Formula  Symmetry  System  Method  Remark  Result
gas-phase ion-pair formation e⁻ + ZrF4(PMe3) → ZrF3(PMe3)⁺ + F⁻ + e⁻  -  -  PBE0-D3(BJ)//ωB97X-D3(BJ)  not checked against measurements  thermochemical threshold at 0 K 8.74 eV
amorphous 4:1:1 indium-gallium-zinc oxide  -  O atom (bonded to 2 In and 1 Ga; 2.68 Å from the defect) at interstitial H (charge -1; as H on metal; nearest metals In at 1.9 Å, In at 2.0 Å, Ga at 2.8 Å, In at 3.0 Å and In at 3.1 Å)  DFT (r2SCAN)  not checked against measurements; a learned potential made the glass; usually not the lowest form at this charge; without the cell's charged background, about 0.2 eV higher per unit of positive charge; with the core hole its sign may differ  initial-state O 1s core-level binding energy shift relative to the O average in the defect-free film -0.07 eV; O 1s binding energy shift without final-state effects, relative to the same atom in the absence of the defect -0.12 eV
CH3 adsorbed on Si-terminated NbSi2(10-12)  -  -  r²SCAN+rVV10//rev-vdW-DF2  the same calculation in rev-vdW-DF2 missed its lab check on binding energies  G_ads (harmonic), 10 Pa, 200 °C -1.25 eV; G_ads (harmonic), 10 Pa, 300 °C -1.00 eV; G_ads (harmonic), 10 Pa, 400 °C -0.75 eV
alpha-GeTe  R3m  Mn on Ge's site  hybrid DFT (HSE06)  -  minimum Mn–Te interatomic distance in charge state 0 2.85 Å; Mn displacement from the ideal lattice site, charge state 0 0.14 Å
amorphous InGaZnO4 of low density (4.75 g/cm³)  -  H atom (of a hydroxyl; nearest O at 0.973 and 2.43 Å; its O has Ga at 1.92 Å (which has 4 O), In at 2.15 Å (5 O)) at interstitial H (charge +1; as a hydroxyl; nearest metals Ga at 2.6 Å, In at 2.8 Å, Ga at 2.9 Å, Zn at 3.0 Å and Zn at 3.4 Å)  LAK on r²SCAN geometries  such values missed their lab check, which had only other elements; a learned potential made the glass  ²H quadrupole coupling constant C_Q 0.277 MHz; EFG tensor asymmetry 0.02
reaction Ni(CH2CHCH2)(Cp)* → Ni(CH2CHCH2)* + (Cp)* on Ni/Si-terminated NiSi(111)  -  -  rev-vdW-DF2  this method missed its lab check; DFT didn't follow the whole path  activation energy from the adsorbed reactant 0.38 eV; saddle-point energy with respect to the gaseous reactant -1.54 eV
Al  Fm-3m, no. 225  interstitial boron, supercell with 108 lattice sites  DFT (r2SCAN)  not checked against measurements  E_f(off-center B_Al) − E_f(this site), with any replaced atom at its bulk chemical potential 0.66 eV
polar orthorhombic (Pca21) Hf0.5Zr0.5O2 with Sr on 3.12% of the cation sites and compensating vacancies on 1.56% of the O sites  -  (001) film at +3% biaxial strain, one quasi-random Zr16Hf15SrO63 cell, single domain, axis 1 the long one and 3 along the polarization as counted from fluorite  DFT (LDA)  not checked against measurements  effective piezoelectric coefficient d33,f of a clamped film along the film normal -7.64 pm/V
HfN  Fm-3m, no. 225  S randomly substituted for N, concentration 6% on the nitrogen sublattice, 2.9 per 100 sites overall, frozen ions, orientationally averaged  PBEsol + Kubo-Greenwood  not checked against measurements  ρ_res 8.8 uOhm cm; concentration-normalised residual resistivity of the defects 3.1 μΩ cm per % of sites
reaction CH3C(O)2CHC(CH3)O* + O* → CH3C(O)2CHC(CH2)O* + OH* on the Mo(110) surface  -  -  RPBE//rev-vdW-DF2  not checked against measurements  reaction energy at infinite separation of the adsorbed species 0.67 eV
the aqueous oxidation of the Si-H bond of SiH(SiH3)2-H (a cluster model of silicon) by Br2  -  3 further explicit waters, etchant at 1 mol/L, one-step oxidation  ωB97M-V/SMD//B3LYP-D4  this method missed its lab check; rough, as its top isn't a saddle  gas-phase electronic component of the free-energy barrier at 25 °C -32.1 kJ/mol; continuum solvation correction ΔΔG_solv to the free-energy barrier at 25 °C 23.1 kJ/mol; ΔZPE‡ at 25 °C 2.0 kJ/mol; thermal enthalpy contribution to the Gibbs free energy of activation at 25 °C 2.6 kJ/mol; contribution of the entropy of activation to ΔG‡ at 25 °C (−TΔS‡) 47.0 kJ/mol
amorphous 3:1:2 indium-gallium-zinc oxide  -  O atom (bonded to 1 In, 1 Ga and 1 Zn; 2.72 Å from the defect) at an O vacancy holding one H (charge -1; as H on metal; the missing O was bonded to 3 In and 1 Zn; nearest metals In at 1.7 Å, In at 2.1 Å, In at 2.5 Å, In at 2.7 Å and Zn at 3.7 Å)  HSE06 on r²SCAN geometries  such values missed their lab check; a learned potential made the glass; it may ionize in a larger cell; metals trap two of the electrons, and in HSE06 such forms are almost never as stable as charge +1  ¹⁷O NMR quadrupolar coupling parameter C_Q 5.74 MHz
Si monovacancy on B20 RhSi(110) with Si termination  -  lowest-energy termination, no surface reconstruction  DFT (r2SCAN)  this method missed its lab check on pure metals' adatoms; a lower path may exist  barrier height for migration crosswise to [001] 2.08 eV; Ea of diffusion ⊥ [001], formation energy included, stoichiometric crystal at 300 °C 2.74 eV
unsupported 6-cation-layer slab model of the rutile (P42/mnm) TiO2 (101) surface  -  after in-plane lattice relaxation, areas referred to the as-cut slab, bare surfaces  r²SCAN+rVV10  not checked against measurements  mean d(M–O_2c) at the surface 1.84 Å; mean Bader charge qB of μ_2-O at the surface -1.10 e; mean d(M–O_3c) at the surface 2.01 Å; mean Bader charge qB of μ_3-O at the surface -1.21 e
Ni(acac)2 adsorbed on Si-terminated NiSi2(111)  -  acac: acetylacetonate  detailed balance with unit sticking on optB88-vdW//rev-vdW-DF2  the same calculation in rev-vdW-DF2 missed its lab check on binding energies  log10 of the desorption rate constant in s⁻¹ at 200 °C -2.2; log10 of the desorption rate constant in s⁻¹ at 300 °C 1.4; log10 of the desorption rate constant in s⁻¹ at 400 °C 3.9
hydroxylated monoclinic ZrO2(-111), with 4.5 bridging OH per nm²  -  reaction O-H* + ZrCp(NMe2)3 → O-Zr(C5H5)(NMe2)2* + HNMe2 (first ligand exchange), 1.33 nm² cell  r²SCAN+rVV10  not checked against measurements  energy change on going from the separated reactants to the separated products -2.23 eV; energy of reaction from isolated reactants to isolated products, at the best site identified -2.87 eV; ΔE_rxn from the separated reactants to the adsorbed products, prior to desorption -2.50 eV; E_des (product) 0.27 eV
gaseous As(OEt)2  -  name: diethoxoarsenic  binary-encounter-Bethe (BEB) theory on Hartree-Fock orbitals with an ωB97M-V threshold  not checked against measurements  maximum total electron ionization cross section σ_max 16.8 Å²; electron energy at the ionization cross section maximum 79 eV
OH-terminated amorphous SiO2 (4.1 OH nm⁻²)  -  reaction O-[C5H13O2Si]* + HfCp2Me2 → O-Hf(C5H5)2Me* + [C5H13O2Si]Me (HfCp2Me2 = bis(cyclopentadienyl)dimethylhafnium) at a full inhibitor layer of trimethoxy(propyl)silane (bound by Si(nPr)(OMe)3 + H* → SiC5H13O2* + CH4O; 2.8 per nm²), less one molecule per cell,, 10 Pa gas pressure, 1.45 nm² cell  transition-state theory on rev-vdW-DF2//r²SCAN+rVV10  not checked against measurements; a higher saddle may lie on the way; from a constrained structure, not a true saddle; one patch of a glass that a learned potential made; the slab has a lower form; with estimated vibrations  log10(k/s⁻¹) from the adsorbed state at 250 °C -12.7
one Sb atom on free-standing monolayer h-BN with a single B vacancy whose 3 rim atoms are replaced by O  -  -  r²SCAN+rVV10  this method missed its lab check  E_sheet + E_free atom − E_sheet+atom at the most stable site 0.19 eV; saddle-point energy for permeation relative to the free atom 5.16 eV; ΔE at the most stable site vs. bulk Sb 2.60 eV; transition-state energy for passing through the sheet, relative to bulk Sb 7.95 eV; relative energy of the deepest site (zero: adatom on pristine sheet) -0.03 eV; energy at the through-sheet saddle point with respect to an adatom on the defect-free sheet 5.32 eV
amorphous 10:1:1 indium-gallium-zinc oxide  -  O atom (bonded to 3 In and 1 Zn; 2.61 Å from the defect) at interstitial H (charge -1; as H on metal; nearest metals In at 1.7 Å, In at 2.2 Å, Zn at 2.3 Å, Zn at 3.4 Å and In at 3.5 Å)  DFT (r2SCAN)  such values missed their lab check; a learned potential made the glass; usually not the lowest form at this charge; includes a lasting rearrangement of the glass  ¹⁷O NMR quadrupolar coupling parameter C_Q -1.45 MHz; EFG tensor asymmetry 0.41
non-crystalline SiCN hydrogenated to 21 at.% H (cell formula Si46N32C26H28)  -  one NH3 molecule, one simulation cell's bottleneck, Si9C3N6 ring, centered 1.9 Å from the closest atom of the pristine glass, closest contact H···H = 1.66 Å  transition-state theory on r²SCAN+rVV10  not checked against measurements; the glass is a bond-switching model; may hold only below about 10^0 Pa; for the intact gas, which may also react with the glass; uncertain by an order of magnitude or more; a real film may be far more permeable  log10 of that cell's dilute-gas permeability in mol/(m s Pa) at 25 °C -38.4
MoO2Cl2 adsorbed on the clean In0.5Ga0.5As(110) surface  -  not dissociated, surface concentration 0.69E14 cm-2  r²SCAN+rVV10  the alloy is an ordered stand-in  deformation energy of the surface 0.46 eV; adsorbate deformation energy 1.38 eV; E_int between the deformed adsorbate and surface -3.38 eV; ΔEc,nl on adsorption (nonlocal dispersion term) -0.41 eV; adsorption-induced change in zero-point energy 0.01 eV; highest-frequency harmonic mode of the adsorbate 1007 cm-1
α-Al2O3  R-3c, no. 167  substitutional lanthanum on the aluminum site, charge +1, spin 1/2, about C1 symmetry, nucleus: Al with 6 O at 1.84 to 1.98 Å, 1.88 Å from the atom with the most spin  r²SCAN on HSE06 geometries  -  ²⁷Al CQ 1.47 MHz; Voronoi spin population of the atom -0.004 electrons
single adatom of Cu on Co(0001) with one quarter of its top-layer sites taken by Ti  -  -  RPBE  not checked against measurements; the added element's arrangement is assumed  lowest-barrier direction's hop activation energy 0.445 eV